Computed values

1. OsRuP4 in #10, (110) slab, 12.6 Å thick layer: DFT (PBEsol) E_surf 1.8 J/m^2
2. Ga2AlP3 in #5, (100) slab, 17.3 Å thick layer: r2SCAN+D4 (remark: doubtful: it includes the strain energy of another functional's geometry) E_surf 1.1 J/m^2
3. KAs2 in #12, (110) slab, 13.7 Å thick layer: r2SCAN meta-GGA E_surf 0.5 J/m^2
4. Sr2Pt2Al3 in #12, (001) slab, 6.5 Å thick layer: MACE-MPA-0 (machine-learned potential) E_surf 1.0 J/m^2
5. Ag2HgGeSSe3 in #8, (010) slab, 8.3 Å thick layer: DFT (PBEsol) E_surf 0.3 J/m^2
6. Ta3GeSi5 in #5, (001) slab, 6.6 Å thick layer: SevenNet-l3i5 (machine-learned potential) E_surf 1.7 J/m^2
7. Sr2Bi3 in #52, (001) slab, 6.6 Å thick layer: DFT (PBEsol) E_surf 0.7 J/m^2
8. Pd2Au8Al in #12, (100) slab, 20.7 Å thick layer: DFT (PBEsol) E_surf 1.5 J/m^2